DFT results

At the harmonic transition-state theory on optB88-vdW//rev-vdW-DF2 level, the reaction Rh(EtCp)(chd)* → Rh(cyclo[CH2CHCHCHCHCH])(EtCp)* + H* on Rh(111) precovered with 1.3 (EtCp) per nm² (1.57 nm² cell, chd: 1,3-cyclohexadiene) (remark: the same calculation in rev-vdW-DF2 missed its lab check on clean surfaces' barriers; may be too fast, as any rise to the separated fragments isn't counted) shows a log10 of the rate constant of the forward reaction in s⁻¹ at 200 °C of 6.0, a log10 of the rate constant of the forward reaction in s⁻¹ at 300 °C of 7.1 and a log10 of the rate constant of the forward reaction in s⁻¹ at 400 °C of 7.9.